DFT results

In3PAsSb (P3m1) by PBE => energy of formation -0.16 eV/atom
CuLiO2 (Cmcm) by MACE-MPA-0 (machine-learned potential) => energy of formation -1.18 eV/atom
Heusler InCu2Lu by PBEsol => energy of formation -0.35 eV/atom
PtFe2MnGe2 (P3m1) by r²SCAN+rVV10 (remark: doubtful: it includes the strain energy of another functional's geometry) => energy of formation -0.12 eV/atom
ScGaN2 (P3m1) by vdW-DF2 => energy of formation -1.25 eV/atom
ZnCdSSe (P3m1) by r2SCAN (remark: doubtful: it includes the strain energy of another functional's geometry) => energy of formation -0.83 eV/atom
GeSi2C2Sn (Imm2) by PBEsol+D3(BJ) (remark: doubtful: it includes the strain energy of another functional's geometry) => energy of formation 0.31 eV/atom
VTiGe2 (Cmmm) by vdW-DF-C09 => energy of formation -0.31 eV/atom
CuPtGe2 (Pnnm) by PET-OMat-S (machine-learned potential) => energy of formation -0.23 eV/atom
Zr2SrBaO6 (P4/mmm) by PBE (remark: doubtful: it includes the strain energy of another functional's geometry) => energy of formation -3.26 eV/atom
ZnGa2Se4 (zinc gallium selenide) (Ama2) by PBEsol => energy of formation -0.60 eV/atom
C40 VSi2 (P6222) by PBEsol => energy of formation -0.59 eV/atom; vs measured: formation enthalpy = -122.2 kJ/mol (hexagonal, 298 K)
NiCoVSi3 (R3m) by BLYP (remark: doubtful: it includes the strain energy of another functional's geometry) => energy of formation -0.26 eV/atom
HgCdTe2 (P3m1) by PET-OMat-S (machine-learned potential) => energy of formation -0.31 eV/atom
ZrPtNiSi2 (I-4m2) by MACE-MPA-0 (machine-learned potential) => energy of formation -0.87 eV/atom
Co3Ni4Sn4 (P3m1) by SevenNet-0 (machine-learned potential) => energy of formation -0.10 eV/atom
PdNi3 (Fm-3m) by PET-OMat-S (machine-learned potential) => energy of formation 0.11 eV/atom
NbHfSr2O6 (I4/m) by r2SCAN (remark: doubtful: it includes the strain energy of another functional's geometry) => energy of formation -3.40 eV/atom
LaScO3 (lanthanum scandate) (P3m1) by rSCAN (remark: doubtful: it includes the strain energy of another functional's geometry) => energy of formation -3.66 eV/atom
In3B3Sb5As (P3m1) by PBE => energy of formation 0.29 eV/atom
Zn6P3As (R-3m) by PBEsol => energy of formation 0.03 eV/atom
Al2CoRu (I4/mmm) by PBEsol => energy of formation -0.64 eV/atom
Ni2Co3Si10 (Immm) by LAK (remark: doubtful: it includes the strain energy of another functional's geometry) => energy of formation -0.22 eV/atom
YSi2TaO8 (I-4m2) by r²SCAN+rVV10 (remark: doubtful: it includes the strain energy of another functional's geometry) => energy of formation -3.31 eV/atom
W2SeTe3 (Imm2), ordered Imm2 structure with 29% unlike-atom pairs by LDA => energy of formation -0.12 eV/atom
PdCoSi2 (P21) by PBE => energy of formation -0.41 eV/atom
AgAuNiPd (Cm) by r2SCAN (remark: doubtful: it includes the strain energy of another functional's geometry) => energy of formation 0.06 eV/atom
SnNbCaPbO6 (F-43m) by PBEsol => energy of formation -2.10 eV/atom
Ru2GeSi (P4/mmm) by PET-OMat-S (machine-learned potential) => energy of formation -0.41 eV/atom
Ga2InSc3N6 (C2/c) by WC (remark: doubtful: it includes the strain energy of another functional's geometry) => energy of formation -1.22 eV/atom
WTiNb2S8 (Cm) by AM05 (remark: doubtful: it includes the strain energy of another functional's geometry) => energy of formation -0.71 eV/atom
Ti3HfSi4 (Pm), ordered Pm structure with 30% unlike-atom pairs by PET-OMat-S (machine-learned potential) => energy of formation -0.77 eV/atom